With r²SCAN+rVV10, we obtain for orthorhombic SrHfO3(001) with a cubic Y3Al5O12(110) overlayer a separation work of 2.24 J/m^2 and an interfacial dipole shift of -1.01 eV.